DFT results

transition-state theory on r²SCAN+rVV10 (no better than guessing on published processes) predicts that the initial uptake of tetrakis(tert-butoxo)hafnium after the inhibitor bis(dimethylamino)dimethylsilane (100 Pa; a layer with a one-molecule gap in each cell wherever it stays) on bare Cu(111) vs. a-HfO2 (6.7 OH/nm²) (precursor pressure at the surface 10 Pa) (remark: this method missed its lab check on sticking probabilities; first steps on ideal surfaces, not a film's selectivity; one patch of a glass that a learned potential made; the limits are for a further step that takes 1 s or no time; this approach missed its lab check on selectivity; uptake on HfO2 is rough) has a lower limit of log_10[R_uptake(Cu(111))/R_uptake(HfO2)] at 350 °C of -1.2 and an upper bound for the uptake rate on Cu(111) relative to that on HfO2, as log10, at 350 °C of 2.5.